Crystal, Symmetry, System, Theory, Remark, Surface energy [J/m²], measured
(010)-oriented orthorhombic B1 Co1 Ni1 surface, Ima2, slab thickness = 9.9 Å, DFT-LDA, doubtful: it includes the strain energy of another functional's geometry, 3.71, -
Ru5Rh, C2/m, "(100) surface, 19.6 Å film", DFT (r2SCAN), doubtful: it includes the strain energy of another functional's geometry, 2.72, -
(100)-oriented orthorhombic ordered NiGe0.5Si0.5 surface, Pmn2_1, slab thickness = 10.1 Å, DFT-LDA, doubtful: it includes the strain energy of another functional's geometry, 2.05, -
(0001)-oriented corundum-type In2O3 surface, -, slab thickness = 9.7 Å, DFT (PBEsol), -, 1.20, -
(100)-oriented D022 NbPd3 surface, I4/mmm, slab thickness = 5.9 Å, DFT (PBE), -, 2.08, -
(001)-oriented rock-salt HfN surface, Fm-3m, slab thickness = 9.1 Å, WC, doubtful: it includes the strain energy of another functional's geometry, 1.77, -
(010)-oriented orthorhombic Cd2 O4 Sn1 surface, Pbam, slab thickness = 5.0 Å, DFT (PBE), doubtful: it includes the strain energy of another functional's geometry, 1.06, -
(010)-oriented orthorhombic ordered Ge0.5Sn0.5O2 surface, Cmmm, slab thickness = 13.1 Å, SevenNet-l3i5 (machine-learned potential), -, 0.93, -
(11-20)-oriented rhombohedral ordered GaAs0.4Sb0.6 surface, R3m, slab thickness = 8.4 Å, MACE-MPA-0 (machine-learned potential), -, 0.42, -
(110)-oriented zinc-blende TaC surface, -, slab thickness = 10.2 Å, DFT-LDA, doubtful: it includes the strain energy of another functional's geometry, 2.55, TaC (phase not stated): mean surface energy = 1.29 J/m² (1373 K)
(100)-oriented orthorhombic Cd1 S3 Zn2 surface, Cmc2_1, slab thickness = 17.8 Å, SevenNet-l3i5 (machine-learned potential), -, 0.35, -
(010)-oriented rhombohedral ordered In0.5Ga0.5N surface, R-3m, slab thickness = 9.5 Å, DFT (PBEsol), doubtful: it includes the strain energy of another functional's geometry, 1.62, -
(100)-oriented monoclinic Ag1 Al5 surface, C2/m, slab thickness = 14.0 Å, DFT (PBEsol), -, 0.97, -
(11-20)-oriented 2H-ZnS surface, -, slab thickness = 5.8 Å, PET-OMat-S+D3(BJ) (machine-learned potential), -, 0.65, -
cotunnite-type ZrO2, Pnma, "(001) surface, 9.7 Å film", SevenNet-0 (machine-learned potential), -, 0.83, "ZrO2 (amorphous): mean surface energy = 0.7 J/m² (surface enthalpy, derived from calorimetric data)"
(010)-oriented orthorhombic Ca2 Sn1 Zn1 surface, Amm2, slab thickness = 4.4 Å, DFT-LDA, doubtful: it includes the strain energy of another functional's geometry, 0.70, -
CaAl2C2, P2/m, "(110) surface, 10.0 Å film", RPBE, doubtful: it includes the strain energy of another functional's geometry, 0.35, -
(001)-oriented rock-salt ZrC surface, -, slab thickness = 4.7 Å, DFT-LDA, doubtful: it includes the strain energy of another functional's geometry, 2.02, ZrC (Fm-3m): mean surface energy = 0.9 J/m²
(010)-oriented orthorhombic Cd3 Se1 Te2 surface, Imm2, slab thickness = 6.7 Å, bond-order (force field), -, 0.59, -
Ge3SSeTe, P3m1, "(11-20) surface, 7.9 Å film", PET-OMAD-S (machine-learned potential), -, 0.26, -
(100)-oriented orthorhombic C1 Ge1 Sn2 surface, Pmn2_1, slab thickness = 7.8 Å, CHGNet 0.3.0 (machine-learned potential), -, 0.54, -
(0001)-oriented hcp Ge surface, P6_3/mmc, slab thickness = 7.5 Å, PW91, doubtful: it includes the strain energy of another functional's geometry, 0.51, Ge (Fd-3m): surface energy = 1.06 J/m² ({111} implied)
(100)-oriented orthorhombic Cu2 O3 Sr1 surface, Pmmn, slab thickness = 3.9 Å, DFT (PBEsol), -, 0.98, -
(100)-oriented tetragonal Al2 In1 Sb3 surface, I-4m2, slab thickness = 4.4 Å, r2SCAN+D4, doubtful: it includes the strain energy of another functional's geometry, 0.55, -
(11-20)-oriented rhombohedral Ge2 Pb1 Si1 surface, R3m, slab thickness = 6.3 Å, DFT (PBEsol), -, 0.65, -
(010)-oriented monoclinic As1 S1 Se2 Tl3 surface, Cm, slab thickness = 14.4 Å, DFT (PBE), doubtful: it includes the strain energy of another functional's geometry, 0.15, -
(100)-oriented tetragonal Al1 Ga2 Sb3 surface, I-4m2, slab thickness = 6.6 Å, DFT (PBE), -, 0.50, -
AsP, R3m, "(11-20) surface, 5.4 Å film", DFT (PBEsol), -, 0.66, -
(110)-oriented cubic Al1 Co1 Cu1 surface, F-43m, slab thickness = 9.7 Å, DFT (PBEsol), -, 1.43, -
(010)-oriented monoclinic La2 Ni1 O6 Sn1 surface, P2_1/c, slab thickness = 5.8 Å, CHGNet 0.3.0 (machine-learned potential), -, 0.74, -
(100)-oriented tetragonal HfO2 surface, -, slab thickness = 9.0 Å, DFT-LDA, doubtful: it includes the strain energy of another functional's geometry, 1.95, -
(0001)-oriented hexagonal Cr1 Sn2 surface, P6_222, slab thickness = 7.4 Å, PET-OMat-S (machine-learned potential), -, 0.37, -